According to DFT (PBE), ordered NaBr0.5Cl0.5 in P4/mmm (remark: doubtful: it includes the strain energy of another functional's geometry) has an energy of mixing from NaCl and NaBr in the Fm-3m structure of 11.42 meV/atom.